rock-salt LuBi in Fm-3m; r²SCAN+rVV10; vibrational contribution to the free energy at 50 K: 15 meV atom⁻¹; vibrational contribution to the free energy at 100 K: 7 meV atom⁻¹; vibrational contribution to the free energy at 200 K: -25 meV atom⁻¹; vibrational contribution to the free energy at 298 K: -69 meV atom⁻¹; vibrational contribution to the free energy at 600 K: -249 meV atom⁻¹; vibrational contribution to the free energy at 1000 K: -547 meV atom⁻¹
hexagonal Mn6Si2B in P-62m; DFT-r2SCAN; vibrational contribution to the free energy at 50 K: 50 meV atom⁻¹; vibrational contribution to the free energy at 100 K: 48 meV atom⁻¹; vibrational contribution to the free energy at 200 K: 38 meV atom⁻¹; vibrational contribution to the free energy at 298 K: 19 meV atom⁻¹; vibrational contribution to the free energy at 600 K: -79 meV atom⁻¹; vibrational contribution to the free energy at 1000 K: -266 meV atom⁻¹
LaRhSi2 in Cmcm; DFT-r2SCAN; vibrational contribution to the free energy at 50 K: 35 meV atom⁻¹; vibrational contribution to the free energy at 100 K: 32 meV atom⁻¹; vibrational contribution to the free energy at 200 K: 14 meV atom⁻¹; vibrational contribution to the free energy at 298 K: -13 meV atom⁻¹; vibrational contribution to the free energy at 600 K: -140 meV atom⁻¹; vibrational contribution to the free energy at 1000 K: -367 meV atom⁻¹
rhombohedral ZnAlSbTe in R3m; r²SCAN+rVV10; vibrational contribution to the free energy at 50 K: 30 meV atom⁻¹; vibrational contribution to the free energy at 100 K: 24 meV atom⁻¹; vibrational contribution to the free energy at 200 K: 2 meV atom⁻¹; vibrational contribution to the free energy at 298 K: -31 meV atom⁻¹; vibrational contribution to the free energy at 600 K: -175 meV atom⁻¹; vibrational contribution to the free energy at 1000 K: -424 meV atom⁻¹
α-Cs2CdI4 in P21/m; r²SCAN+rVV10; vibrational contribution to the free energy at 50 K: 7 meV atom⁻¹; vibrational contribution to the free energy at 100 K: -7 meV atom⁻¹; vibrational contribution to the free energy at 200 K: -51 meV atom⁻¹; vibrational contribution to the free energy at 298 K: -108 meV atom⁻¹; vibrational contribution to the free energy at 600 K: -326 meV atom⁻¹; vibrational contribution to the free energy at 1000 K: -676 meV atom⁻¹
hexagonal Cs3Fe2Br9 in P63/mmc; r²SCAN+U+rVV10; vibrational contribution to the free energy at 50 K: 17 meV atom⁻¹; vibrational contribution to the free energy at 100 K: 8 meV atom⁻¹; vibrational contribution to the free energy at 200 K: -25 meV atom⁻¹; vibrational contribution to the free energy at 298 K: -69 meV atom⁻¹; vibrational contribution to the free energy at 600 K: -248 meV atom⁻¹; vibrational contribution to the free energy at 1000 K: -546 meV atom⁻¹
CdCl2-type CdBr2 in R-3m; r²SCAN+rVV10; vibrational contribution to the free energy at 50 K: 18 meV atom⁻¹; vibrational contribution to the free energy at 100 K: 10 meV atom⁻¹; vibrational contribution to the free energy at 200 K: -20 meV atom⁻¹; vibrational contribution to the free energy at 298 K: -61 meV atom⁻¹; vibrational contribution to the free energy at 600 K: -233 meV atom⁻¹; vibrational contribution to the free energy at 1000 K: -521 meV atom⁻¹
monoclinic MnVF4 in P21/c; r²SCAN+U; vibrational contribution to the free energy at 50 K: 49 meV atom⁻¹; vibrational contribution to the free energy at 100 K: 47 meV atom⁻¹; vibrational contribution to the free energy at 200 K: 35 meV atom⁻¹; vibrational contribution to the free energy at 298 K: 14 meV atom⁻¹; vibrational contribution to the free energy at 600 K: -89 meV atom⁻¹; vibrational contribution to the free energy at 1000 K: -283 meV atom⁻¹